First-principles data

Cl at the Σ9 symmetric tilt boundary with GB plane (114) and tilt axis [1-10] in bcc Mo, Mo-site substitution, d = 1.5 Å from the GB plane, GB area per solute 0.84 nm² by r2SCAN (remark: this method missed its lab check; the solute relaxes over 1 Å off that site) => segregation energy from a substitutional site in bulk Mo (negative if bound) -2.03 eV